First-principles data

Ni3B on α-Ga2O3(0001) | DFT-r2SCAN | specific interface energy γi: 1.76 J/m2
Si(111) with an YSi overlayer, with Al segregation | DFT-r2SCAN | specific interface energy γi: 0.82 J/m2
PdH on ZnO(000-1) | DFT-r2SCAN | specific interface energy γi: 0.56 J/m2
InP(100) with a VB overlayer | DFT-r2SCAN | specific interface energy γi: 1.50 J/m2
Ge(111) with a Ru₂Si overlayer | DFT-r2SCAN | specific interface energy γi: 0.64 J/m2
Si(110) with an Y₃Si₅ overlayer, with Hf segregation | DFT-r2SCAN | specific interface energy γi: 0.53 J/m2
Si(110) with a CoSi overlayer, with Hf segregation | DFT-r2SCAN | specific interface energy γi: 1.04 J/m2
Al on ZnO(0001) | DFT-r2SCAN | specific interface energy γi: -5.44 J/m2
Ge(100) with an YIr₂ overlayer | DFT-r2SCAN | specific interface energy γi: 0.37 J/m2
ZnO(000-1) with an Ag₃In overlayer | DFT-r2SCAN | specific interface energy γi: 0.84 J/m2
Si(100) with a Pt₂Sn₃ overlayer | DFT-r2SCAN | specific interface energy γi: 0.49 J/m2
HfSi on Cd2SeTe(001) | DFT-r2SCAN | specific interface energy γi: 0.69 J/m2